dried a-SiO2 substrate with strained Si exposed at the surface and free OH at 1.4 groups/nm², tetrakis(ethylmethylamido)hafnium adsorbed, lateral cell area: 1.45 nm² | transition-state theory on ωB97M-V//r²SCAN+rVV10 (remark: not checked against measurements; one patch of a glass that a learned potential made; the slab has a lower form) | Arrhenius activation energy Ea,des for desorption of the intact molecule, T = 250 °C: 3.66 eV | log10 of the molecular desorption rate constant in s⁻¹ at 150 °C: -19.6 | log10 of the molecular desorption rate constant in s⁻¹ at 250 °C: -11.3 | log10 of the molecular desorption rate constant in s⁻¹ at 350 °C: -5.6 | log10 of the molecular desorption rate constant in s⁻¹ at 450 °C: -1.6